* gaseous TiI4, name: titanium tetraiodide: B2GP-PLYP-D3(BJ)//ωB97X-D3(BJ) (remark: not checked against measurements) adiabatic IE 9.08 eV, adiabatic electron affinity Eea 2.53 eV
* gaseous Si2Cl6, name: hexachlorodisilane (HCDS): r²SCAN-D4//ωB97X-D3(BJ) adiabatic IE 9.50 eV
* gaseous PbOF, name: fluorooxolead: r²SCAN-D4//ωB97X-D3(BJ) (remark: not checked against measurements; a ground state's spin is unsure) adiabatic IE 9.92 eV
* gaseous Sb(NMe2), name: (dimethylamido)antimony: CCSD(T)//ωB97X-D3(BJ) (remark: not checked against measurements; a ground state's spin is unsure) adiabatic IE 6.78 eV, E(neutral) − E(anion) with both at the neutral equilibrium geometry 0.94 eV, adiabatic electron affinity Eea 1.06 eV
* gaseous GeCl3(NEtMe), name: trichloro(ethylmethylamino)germane: ωB97M-V//ωB97X-D3(BJ) (remark: not checked against measurements; the ion is at best metastable) adiabatic IE 8.35 eV
* gaseous PCl2(NEt2), name: dichloro(diethylamino)phosphine: r²SCAN-D4//ωB97X-D3(BJ) (remark: not checked against measurements; the ion is at best metastable) adiabatic IE 8.10 eV
* gaseous Mg(NMe2), name: (dimethylamido)magnesium: CCSD(T)//ωB97X-D3(BJ) (remark: not checked against measurements; a ground state's spin is unsure) adiabatic IE 6.99 eV
* gaseous CFBrI, name: bromofluoroiodomethyl radical: PBE0-D3(BJ)//ωB97X-D3(BJ) adiabatic IE 7.85 eV
* gaseous InF2(SMe2), name: (dimethyl sulfide)difluoroindium: ωB97M-V//ωB97X-D3(BJ) (remark: not checked against measurements) adiabatic IE 7.25 eV
* gaseous GaF2Br, name: bromodifluorogallium: r²SCAN-D4//ωB97X-D3(BJ) (remark: not checked against measurements) adiabatic IE 11.36 eV, E(neutral) − E(anion) with both at the neutral equilibrium geometry 0.73 eV, adiabatic electron affinity Eea 2.00 eV, vertical detachment energy of the anion 3.23 eV
* gaseous GeHBr3, name: tribromogermane: CCSD(T)//ωB97X-D3(BJ) (remark: not checked against measurements) adiabatic IE 10.29 eV, E(neutral) − E(anion) with both at the neutral equilibrium geometry 0.42 eV, adiabatic electron affinity Eea 1.63 eV, vertical detachment energy of the anion 3.08 eV
* gaseous Mo(CO)3(CNMe), name: tricarbonyl(methyl isocyanide)molybdenum: ωB97M-V//ωB97X-D3(BJ) (remark: not checked against measurements; far from the other functionals) adiabatic IE 6.89 eV
* gaseous IrI3, name: iridium triiodide: PBE0-D3(BJ)//ωB97X-D3(BJ) (remark: not checked against measurements; a ground state's spin is unsure) adiabatic IE 7.96 eV, adiabatic electron affinity Eea 3.57 eV
* gaseous ScF2, name: scandium difluoride: PBE0-D3(BJ)//ωB97X-D3(BJ) adiabatic IE 7.02 eV
* gaseous SiBr2I, name: dibromoiodosilyl radical: B2GP-PLYP-D3(BJ)//ωB97X-D3(BJ) adiabatic IE 7.42 eV
* gaseous AcOnBu, name: butyl acetate: r²SCAN-D4//ωB97X-D3(BJ) (remark: not checked against measurements) adiabatic ionization energy (AIE) including structural rearrangement of the cation 8.60 eV
* gaseous TMDSO, name: 1,1,3,3-tetramethyldisiloxane: r²SCAN-D4//ωB97X-D3(BJ) adiabatic IE 9.09 eV
* gaseous FeCp(SiH3), name: (cyclopentadienyl)(silyl)iron: ωB97M-V//ωB97X-D3(BJ) (remark: not checked against measurements) adiabatic ionization energy (AIE) including structural rearrangement of the cation 7.16 eV
* gaseous Ti(tBu)Cl3, name: (tert-butyl)trichlorotitanium: PBE0-D3(BJ)//ωB97X-D3(BJ) (remark: not checked against measurements; the ion is at best metastable) adiabatic IE 8.32 eV
* gaseous SF2, name: sulfur difluoride: CCSD(T)//ωB97X-D3(BJ) adiabatic IE 10.03 eV, adiabatic electron affinity Eea 1.46 eV
* gaseous LaCl2I, name: dichloroiodolanthanum: r²SCAN-D4//ωB97X-D3(BJ) (remark: not checked against measurements) adiabatic IE 8.94 eV, adiabatic electron affinity Eea 1.69 eV
* gaseous Ge(allyl), name: (allyl)germanium: ωB97M-V//ωB97X-D3(BJ) (remark: not checked against measurements) adiabatic IE 6.54 eV
* gaseous Cu(OH)(dmap), name: (1-dimethylamino-2-propoxo)(hydroxo)copper: B2GP-PLYP-D3(BJ)//ωB97X-D3(BJ) (remark: not checked against measurements; a ground state's spin is unsure; the ion is at best metastable) adiabatic IE 8.42 eV
* gaseous CF3CHFCHF2, name: 1,1,1,2,3,3-hexafluoropropane: r²SCAN-D4//ωB97X-D3(BJ) adiabatic IE 11.35 eV